formula & space group & functional & magnetic moment [μB/atom] \\
\hline
MnIr2 & I4/mmm & r2SCAN & 0.00 \\
NaCu15Ga16Te32 & P-4 & HSEsol & 0.00 \\